SrMgTe₂ (P4/mmm) / GGA-PBEsol / lowest optical phonon at the zone centre (negative if imaginary): -37.87 cm⁻¹
ordered Hg₀.₅Cd₀.₅S₀.₅Te₀.₅ (R3m) / PET-OMat-S (machine-learned potential) / lowest optical phonon at the zone centre (negative if imaginary): 16.08 cm⁻¹
MgBe2As2 (P-3m1) / PET-OMat-S (machine-learned potential) / lowest optical phonon at the zone centre (negative if imaginary): 93.21 cm⁻¹
Sn₂CGe (P4̄m2) / PET-OMAD-S (machine-learned potential) / lowest optical phonon at the zone centre (negative if imaginary): 81.17 cm⁻¹
Mg₄Al₆O₁₂S (I4̄3m) / SevenNet-l3i5+D3(BJ) (machine-learned potential) / lowest optical phonon at the zone centre (negative if imaginary): 148.5 cm⁻¹
In₃AsSb₂ (I4̄m2), under biaxial strain of +0.75% in the (001) plane / GGA-PBEsol / lowest optical phonon at the zone centre (negative if imaginary): 35.67 cm⁻¹
ε-InSe / r2SCAN+rVV10 / lowest optical phonon at the zone centre (negative if imaginary): 17.94 cm⁻¹
tetragonal BaTiO₃, -1.2% uniaxial deformation along [001] / rigid-ion Morse (force field) (remark: doubtful) / lowest optical phonon at the zone centre (negative if imaginary): 192.4 cm⁻¹
TiO₂ (P4₂/nmc) / DFT-LDA / lowest optical phonon at the zone centre (negative if imaginary): -118.0 cm⁻¹ / mean electronic relative permittivity: 8.228 / long-wavelength refractive index (mean over directions): 2.869 / birefringence (extraordinary less ordinary index): -0.438 [expt.: TiO2 (phase not stated): refractive index = 2.6 (at 1060 nm, 298 K); TiO2 (rutile, P42/mnm): electronic permittivity = 7.3 (square of refractive index), size of the birefringence = 0.287 (mean value)]
NaGe₂ (P3̄m1) / PBE+D3(BJ) / lowest optical phonon at the zone centre (negative if imaginary): 126.1 cm⁻¹
Mg₅Zn₂O₇ (Immm) / SevenNet-l3i5 (machine-learned potential) / lowest optical phonon at the zone centre (negative if imaginary): 107.9 cm⁻¹
MgSiO3 (C2/m), +1.5% biaxial strain in the (100) plane / DFT-LDA / lowest optical phonon at the zone centre (negative if imaginary): 160.3 cm⁻¹
CdMgCl4 (C2/m) / BLYP+D3 / lowest optical phonon at the zone centre (negative if imaginary): 71.26 cm⁻¹
Ni2MnIn (Fm-3m) / r2SCAN meta-GGA / lowest optical phonon at the zone centre (negative if imaginary): 161.9 cm⁻¹
Ti6IrPd (P-6m2) / SevenNet-l3i5 (machine-learned potential) / lowest optical phonon at the zone centre (negative if imaginary): 12.15 cm⁻¹
HfSi₄C₅ (I4̄) / GGA-PBEsol / lowest optical phonon at the zone centre (negative if imaginary): 200.2 cm⁻¹
Li₆PbO₅ (I4mm) / MACE-MPA-0 (machine-learned potential) / lowest optical phonon at the zone centre (negative if imaginary): -168.3 cm⁻¹
SrCaPI (Pmm2) / GGA-PBEsol / lowest optical phonon at the zone centre (negative if imaginary): 32.58 cm⁻¹
LaYSc₂O₆ (R32) / SevenNet-l3i5+D3(BJ) (machine-learned potential) / lowest optical phonon at the zone centre (negative if imaginary): -140.6 cm⁻¹
ZnPbSSe (P3m1) / PET-OMAD-S (machine-learned potential) / lowest optical phonon at the zone centre (negative if imaginary): 25.43 cm⁻¹
Ga₂AlNAs₂ (P3m1) / GGA-PBEsol / lowest optical phonon at the zone centre (negative if imaginary): 53.87 cm⁻¹
WS₂ (P6₃/mmc), +3.6% biaxial strain parallel to (0001), zero out-of-plane strain / PBE+D3(BJ) / lowest optical phonon at the zone centre (negative if imaginary): 24.78 cm⁻¹
IrRhAl₂ (P4/mmm), under biaxial strain of +1% in the (001) plane / r2SCAN meta-GGA / lowest optical phonon at the zone centre (negative if imaginary): 124.8 cm⁻¹
Ag₃Cl₂Br (Immm) / revPBE / lowest optical phonon at the zone centre (negative if imaginary): 29.21 cm⁻¹